Computed values

Q: What does r²SCAN give for a Si dangling bond (backed by two Si and one Ge, a centre of the Pb family) with added OH near the interface of Si0.5Ge0.5(001)/SiO2 interface with Si0.5Ge0.5 pseudomorphically strained to Si (0.9 Å into the Si0.5Ge0.5 from interface 1) (remark: one site in one model; the site was built around H, so may be tight; a lower structure may be missing; includes a wider rearrangement of the stack; not checked against measurements)?
A: The ΔE_rxn for passivation against O2 and H2 molecules at a mid-gap EF of Si0.5Ge0.5 (negative exothermic) is -4.37 eV and the ΔE_pass for H2O → 1/2 H2 passivation (exothermic < 0), EF at midgap of Si0.5Ge0.5 is -1.88 eV.